{"compound": "LiHgPO4", "space_group": "Pnma", "method": "revPBE", "m_e* [m₀]": 0.44}
{"compound": "NaCuSe", "space_group": "P4/nmm, No. 129", "system": "+0.8% biaxial strain in the (110) plane", "method": "PET-MAD-S 1.6+D3(BJ) (machine-learned potential)", "remark": "without LO-TO splitting", "highest Γ-point phonon frequency [1/cm]": 202}